Calculated properties

Compound & Symmetry & Case & Theory & Calculated minimum direct energy gap [eV] \\
\hline
ordered MgS$_{0.5}$Te$_{0.5}$ & R3m, #160 & - & PBEsol+SOC & 1.127 \\
Y$_2$CF$_2$ & P$\bar{3}$m1, #164 & (11$\bar{2}$0) surface plane, film 5.4 angstroms in thickness & HSE03+SOC & 0.971 \\